First-principles data

r2SCAN+rVV10 gives H-terminated Si(111) (one H per top Si atom) with 5.2 H per nm² additionally adsorbed (1.15 nm² cell) (remark: a rebuilt layer, which a real surface needn't reach; this method missed its lab check on level shifts) a slab VBM vs. vacuum of -5.04 eV and a vacuum-aligned CBM energy of the slab of -3.64 eV. harmonic transition-state theory on optB88-vdW//rev-vdW-DF2 gives CCHCH2CCCHCHC(a) → CCH2CHC(a) + CCHCHC(a) on the rhodium (211) surface (remark: the same calculation in rev-vdW-DF2 missed its lab check on barriers) a log₁₀ of the forward rate constant k_f (s⁻¹) at 200 °C of -4.6, a log₁₀ of the forward rate constant k_f (s⁻¹) at 300 °C of -1.5, a log₁₀ of the forward rate constant k_f (s⁻¹) at 400 °C of 0.7 and a log10 of the reverse reaction rate per site in s⁻¹ at unit coverages and 300 °C of -1.8. B2GP-PLYP-D3(BJ)//ωB97X-D3(BJ) predicts that the gas-phase dissociative ionization e⁻ + Ni(CO)2(N2) → Ni(CO)2 + N2⁺ + 2 e⁻ (remark: not checked against measurements) has a minimum energy thermochemically required for the reaction at 0 K of 16.48 eV. RPBE//rev-vdW-DF2 predicts that CHOH(ads) → HCO(ads) + H(ads) on Al-terminated Al3Ti(110) has an E_a from the adsorbed reactant of 0.70 eV. PBEsol predicts that polar Pca2₁ HfO2 with cation-site fractions of 6.25% In and 6.25% Ta (stress-free, one quasi-random Hf28In2Ta2O64 cell) (remark: not checked against measurements) has a calculated E_gap (counting any defect levels) of 3.7 eV. LDA predicts that polar orthorhombic ZrO2 with Ti substituting for 6.25% of the cations (clamped to the polar phase's (001) plane at +2% biaxial strain, in its own lowest orientation, one quasi-random Zr30Ti2O64 cell) (remark: not checked against measurements) has a ΔE vs. polar Pca21 film of -9.9 meV per formula unit. transition-state theory on rev-vdW-DF2//r2SCAN+rVV10 predicts that the reaction C4H9S* + H2 → BuSH + H* at a full inhibitor layer of butanethiol (bound by BuSH → C4H9S* + ½ H2; 5.6 per nm²) on bare TiN(100) (1.78 nm² cell, gas at 10 Pa) (remark: r2SCAN+rVV10 missed its lab check on layers' densities and losses; with estimated vibrations) has a −k_B d ln k_des/d(1/T) of the gaseous product at 250 °C of 0.64 eV and a log10[k_des(product) (s⁻¹)] at 250 °C of 12.8. ωB97M-V/C-PCM//B3LYP-D4 predicts that the aqueous cleavage of the Si-H bond of SiH(SiH3)2-H (a cluster model of silicon) by HF with H3O⁺ (3 further explicit waters, etchant at 1 mol/L, its parts already together, direct path with no adduct) (remark: this method missed its lab check; the change with temperature is unreliable) has a log10(k_Eyring/s⁻¹) per bond at 80 °C with 1 mol/L pre-associated etchant of -5.1. harmonic transition-state theory on optB88-vdW//rev-vdW-DF2 predicts that the reaction Pt(acac)* → Pt(CH3C(O)CHC(CH2)O)* + H* on Si-terminated PtSi(011) (axes b < a < c) (acac: acetylacetonate) (remark: the same calculation in rev-vdW-DF2 missed its lab check on barriers; the barrier may be too low, as DFT didn't follow the whole path) has a log₁₀ of the forward rate constant k_f (s⁻¹) at 200 °C of 1.9, a log₁₀ of the forward rate constant k_f (s⁻¹) at 300 °C of 3.8, a log₁₀ of the forward rate constant k_f (s⁻¹) at 400 °C of 5.1 and a log10 of the reverse reaction rate per site in s⁻¹ at unit coverages and 300 °C of 2.6. ωB97M-V//ωB97X-D3(BJ) gives the gas-phase ion-pair formation e⁻ + AlH2(OEt) → AlH(OEt)⁺ + H⁻ + e⁻ (remark: not checked against measurements) a minimum energy thermochemically required for the reaction at 0 K of 9.51 eV. PBEsol (partly with r2SCAN force constants) + T-matrix and Boltzmann transport gives the point defect F(N) in zinc-blende boron nitride (charge +2, no free-carrier scattering, 1e20 defects/cm³) (remark: the same calculation in r2SCAN missed its lab check on dopants that give free carriers; the defect's scattering is probably a little low) a LTC at room temperature with the defect modelled solely by changes in interatomic force constants of 469 W m-1 K-1. r2SCAN+rVV10//rev-vdW-DF2 predicts that MoO2Br2 on Si-precovered Mo(110) (10.7 Si/nm²) (1.12 nm² cell) (remark: the same calculation in rev-vdW-DF2 missed its lab check on clean surfaces; an adsorbed state may be short-lived) has an adsorption energy (negative values indicate binding) of -2.89 eV. ωB97M-V//r2SCAN+rVV10 gives gaseous Al(C2H5)3 (remark: only r2SCAN+rVV10 has a lab check's verdict) an energy of dimerization per dimer, negative for a bound dimer of -1.00 eV. HSE06 on r2SCAN geometries predicts that heavily N-doped Si3Ge (P-4m2) with 2.08% substitution on the Si sublattice (7.5×10²⁰ cm⁻³) (ordered alloy, periodic array of neutral dopants, site beside 4 Si, at the undoped r2SCAN lattice, site symmetry m, no spin-orbit coupling) (remark: not checked against measurements) has an energy of the conduction valley at 0.33 of the way from Γ to Z relative to the band edge (undoped host) of 0.179 eV. RPBE//rev-vdW-DF2 gives the dissociation of adsorbed N2H4 into adsorbed NH2NH and H on the Ir(111) surface precovered with 1.2 MeCp ligands per nm² (1.61 nm² cell) (remark: the clean surface's cell may differ in width) a transition-state destabilisation relative to the clean surface, both energies referenced to the gas (positive = less stable) of 0.29 eV. ωB97X-D3(BJ) gives gaseous Cu(C2H4)⁺ (singlet, cation of: (ethylene)copper) a Hirshfeld charge on Cu of 0.73 e and an ethylene ligand charge (Hirshfeld) of 0.28 e. r2SCAN-D4/SMD//B3LYP-D4 with no outer waters predicts that the stepwise complex formation [CrCl4(H2O)2]⁻ + Cl⁻ ⇌ [CrCl5(H2O)]²⁻ + H2O in water (remark: the same calculation in ωB97M-V/SMD missed its lab check; the method's mean absolute error on like measurements is 8.8 log units) has a log stability constant (log₁₀ K) at 25 °C of 0.5. r2SCAN+rVV10 gives vacancy-compensated Al-doped Pca2₁ HfO2, Al on 6.25% of cation sites and vacancies on 1.56% of O sites ((001) film at +1% biaxial strain, one quasi-random Hf30Al2O63 cell, uniform polarization reversal with oxygen crossing the cation planes, through Pbcm) (remark: not checked against measurements) a ferroelectric switching barrier of 168.8 meV per formula unit, an energy difference between the reversed and initial states at fixed dopant positions of 13.4 meV per formula unit and a P_s = ΔP/2 along the c axis of 73.9 μC/cm². RPBE on r2SCAN geometries gives dissolved Au in copper dialuminide (CuAl2) (I4/mcm) (rich limits set by the pure elements or spontaneous vacancies, ignoring other compounds) (remark: the same calculation in r2SCAN missed its lab check; this route is in doubt) an activation energy for Al-vacancy-mediated diffusion at equilibrium under Cu-rich conditions, referenced to the most stable site of 1.34 eV and an activation energy for Al-vacancy-mediated diffusion at equilibrium under Al-rich conditions, referenced to the most stable site of 2.22 eV. r²SCAN gives an O atom (bonded to 2 In and 1 Zn; 3.04 Å from the defect) at an O vacancy (charge 0; the missing O was bonded to 2 In and 2 Zn; nearest metals Zn at 1.7 Å, In at 1.9 Å, In at 2.1 Å, Zn at 2.6 Å and Zn at 3.2 Å) in InGaZnO4 (amorphous, quench rate = 270 K/ps) (remark: such values missed their lab check; a learned potential made the glass) a ¹⁷O quadrupole coupling constant (C_Q) of 4.35 MHz and a quadrupolar asymmetry of 0.60. PBE0-D3(BJ)//ωB97X-D3(BJ) predicts that gaseous SiBrI (name: bromoiodosilylene) (remark: not checked against measurements) has an EA_vert of 1.45 eV, an AEA of 1.72 eV and a VDE of the anion of 1.85 eV. LAK on r2SCAN geometries predicts that ZnO (P63mc) with Zr on 2.78% of the Zn sites (1.2×10²¹ cm⁻³) (periodic array of neutral dopants, at the undoped r2SCAN lattice, no spin-orbit coupling) (remark: the same calculation in HSE06 missed its lab check) has a ΔE_BM (pristine host, rigid-band model, equal electron density) of 1.856 eV, a Drude effective mass of the dopant-free host with as many conduction electrons, modelled with rigid bands of 0.561 m_0 and an unscreened plasmon energy of the undoped host at matched electron density in the rigid-band approximation (RBA) of 2.40 eV. rev-vdW-DF2//r2SCAN+rVV10 gives the reaction O-WCl4* + AlHMe2 → O-WHCl3* + AlMe2Cl (ligand swap with a co-reactant; following O-H* + WCl5 → O-WCl4* + HCl; the grafted W is bonded to one O and one OH of the surface) on OH-terminated α-cristobalite SiO2(101), 4.9 single SiOH/nm² (1.63 nm² cell) (remark: not checked against measurements) an adsorption energy before reaction, E(adsorbed) − E(separated) of -1.54 eV, an overall reaction energy, from separated reactants to separated products of -0.63 eV, an energy change from the separated reactants to the separated products, at the energetically preferred site found of -0.63 eV, a product-complex energy relative to the separated reactants (products adsorbed, not yet desorbed) of -1.62 eV and an E_des of the gaseous product of 0.98 eV. r2SCAN+rVV10//rev-vdW-DF2 gives the reaction Mo(N(CH3)2)3N* → Mo(N(CH3)2)3* + N* on Mo/N-terminated β-Mo2N(001) (remark: this method puts whole depositions too far uphill) a surface reaction energy ΔE, each adsorbate in its own cell of 0.06 eV.